Calculated properties

According to r2SCAN, LuCuAl (P6_3/mmc) has a ΔHf of -0.42 eV atom⁻¹.
According to PBEsol, Sr4Se3Te (I4/mmm) has a ΔHf of -1.97 eV atom⁻¹.